Simulation summary

| crystal | space group | method | volume per atom [Å3/atom] |
|---|---|---|---|
| TeSeO | P-1, #2 | r²SCAN+rVV10 | 22.7 |
| CaPt₃P₂F₂ | C2/m, #12 | DFT (r2SCAN) | 17.2 |
| Mg₃O₂(SeO₃) | P-1, #2 | r²SCAN+rVV10 | 11.1 |
| AlSiNSeF2 | P21/c | r²SCAN+rVV10 | 13.7 |
| BaSrTiF₆ | Pbcn, #60 | r²SCAN+U | 16.6 |
| Hf₄Zr₃N | C2, #5 | DFT (r2SCAN) | 20.2 |
| U₂Co₂Al | Immm, #71 | DFT (r2SCAN) | 16.9 |
| Mn₃Ge₂Sb₈ | R-3, #148 | DFT (r2SCAN) | 26.0 |